Q: What does DFT-PBE give for a (100)-oriented surface of ordered Cd0.4Hg0.6Se0.2Te0.8 [#44] (6.8 Å thick film)?
A: The calculated band gap is 1.07 eV.

Task: estimate the DFT-PBEsol result for a neutral cadmium-site vacancy (next to 1 S and 3 Te) in ordered CdS0.5Te0.5 [#160] (simulation box of 28 atoms).
Answer: average outward relaxation of the first-neighbor shell around the defect -0.372 angstrom and largest atomic shift in the host crystal 0.458 angstrom

Task: estimate the DFT-PBE result for SnPb2Se3 [#164].
Answer: unit-cell parameter a 4.360 angstrom and lattice constant c 10.69 angstrom

Q: What does DFT-PBE give for ZnCd2STe2 [#8]?
A: The ΔH_f is -0.51 eV atom⁻¹.

Task: estimate the DFT-PBE result for ordered AlP0.25As0.5Sb0.25 [#156].
Answer: calculated band gap 0.43 eV

Q: What does PBE+D3(BJ) give for a neutral tellurium-site vacancy (site 2 of 3) in ordered HfS0.5Se0.75Te0.75 [#156] (simulation box of 36 atoms)?
A: The average outward relaxation of the first-neighbor shell around the defect is 0.263 angstrom and the largest atomic shift in the host crystal is 0.305 angstrom.

Task: estimate the optB88-vdW result for a neutral Sb vacancy (site 1 of 4) in Sb4Se3Te3 [P1] (30-atom cell, from the pure elements) (remark: doubtful: it includes the strain energy of another functional's geometry).
Answer: energy of formation 0.95 eV

Task: estimate the DFT-PBEsol result for a film, in (0001) orientation, of Zr3CN (thickness ~10 Å, O replacing the outermost C atoms).
Answer: average distance from each atom to its closest neighbor 2.190 angstrom, separation of the outermost nuclei along the surface normal 9.553 angstrom and nearest-neighbor distance between a substituted site and the rest of the film 2.082 angstrom